HSE gives tetragonal Pt4CuAg (I-4m2) (remark: doubtful) a density of states within about 0.4 eV of the Fermi level of 0.258 states/eV per atom.

r²SCAN predicts that a (11-20)-oriented surface of rhombohedral Cd5STe4 (R3m) (6.8-Å-thick slab) has a mean distance to the nearest neighbour of 2.705 Å, a distance between the film's outermost nuclei of 5.077 Å and a shortest distance between two atoms of 2.477 Å.

r²SCAN predicts that trigonal Cu2ZrAs2 (P-3m1) has a lattice constant a of 3.948 Å, a lattice constant c of 6.352 Å, a density of 7.132 g/cm³, a mean distance to the nearest neighbour of 2.467 Å and a mean distance from Zr to its 6 nearest neighbours of 2.771 Å.

r²SCAN gives a V(Ti)^{0} center (site 3 of 3) in monoclinic Ti3Ta2Nb2Ru7 (Pm) (supercell of 28 atoms) a mean outward shift of the defect site's first shell of neighbours of 0.027 Å and a largest shift of a host atom of 0.197 Å.

GAM gives NaAg3ZrS4 (P-43m) a volume of 28 Å³ per atom.

HSE predicts that a thin (010)-oriented layer of MgOsO4 (thickness ≈ 13 Å, indexed as {110} in the underlying tetragonal cell, S substituted for the outermost O) has a theoretical band gap of 0.0 eV.

rVV10 gives a two-dimensional (2D) nanosheet of monoclinic MoReS3Se (Cm) (N = 3 layers) a cleavage energy of 0.5 J/m².

GGA-PBEsol gives orthorhombic Ca2AgIn (Pmma) a volume of 26 Å³ per atom.

r²SCAN predicts that cubic Ra2FeTaO6 (Fm-3m) (remark: not the ground state) has a largest spin moment on one atom of 4.097 μB.

LDA gives a (100)-oriented surface of monoclinic SrTcO3 (C2/m) (6.1-Å-thick slab) an ionization potential of 3.2 eV.

MGGAC predicts that tetragonal Pt5GaP (P4/mmm) has a density of states within about 0.4 eV of the Fermi level of 0.183 states/eV per atom.

PET-OMat-S (machine-learned potential) predicts that tetragonal LaVNiP2 (I-4m2) has a lowest optical phonon at the zone centre (negative if imaginary) of 91.24 cm⁻¹.

r2SCAN+D4 gives a neutral Ag vacancy (next to 2 S) in Ag2TeS (Cmc21) (32-atom cell, from the pure elements) (remark: doubtful: it includes the strain energy of another functional's geometry) a defect formation energy of 0.2 eV.

LDA predicts that a (110)-oriented surface of cubic PdNiIn2 (Fm-3m) (9.0-Å-thick slab) has a density of states within about 0.2 eV of the Fermi level of 0.475 states/eV per atom.

r²SCAN predicts that a V(S)^{0} center in braggite (PdPt3S4) (supercell of 32 atoms) has a mean outward shift of the defect site's first shell of neighbours of -0.080 Å and a largest shift of a host atom of 0.224 Å.

r²SCAN predicts that a (001)-oriented surface of monoclinic BaWO4 (P2_1/m) (7.3-Å-thick slab) has an ionization potential of 6.5 eV.

GGA-PBEsol gives a neutral Br vacancy in InBr (Cmcm) (24-atom cell) a mean outward shift of the defect site's first shell of neighbours of -0.186 Å and a largest shift of a host atom of 0.670 Å.

SOGGA predicts that tetragonal AgZnCdTlS4 (I-4) has a volume of 23 Å³ per atom.

HISS predicts that a (111)-oriented surface of cubic Ni8N (Fm-3m) (8.2-Å-thick slab) (remark: doubtful: this k-mesh is coarse for a metal) has a work function of 4.5 eV.

r²SCAN gives tetragonal Ba2Au5SbAs2 (P-4m2) (remark: doubtful: the cell and its end members may not have kept one structure) an energy of mixing from Ba2Au5As3 and Ba2Au5Sb3 in the P-4m2 structure of 21.38 meV/atom.

HSEsol predicts that the (311) surface of Mn3Pt (Pm-3m) (4.3 Å film) (remark: doubtful) has a work function of 4.2 eV.

LDA gives orthorhombic ZrPdIn2 (Cmcm) a density of states within about 0.2 eV of the Fermi level of 0.605 states/eV per atom.

GGA-PBEsol predicts that a Cu(Sn)^{0} center in tetragonal Ni2CuSn (P4/mmm) (supercell of 32 atoms) has a density of states within about 0.4 eV of the Fermi level of 0.497 states/eV per atom.

vdW-DF3-opt1 predicts that a V(Cd)^{0} center in tetragonal CdSiAs2 (P-4m2) (supercell of 32 atoms) has a density of states within about 0.4 eV of the Fermi level of 0.271 states/eV per atom.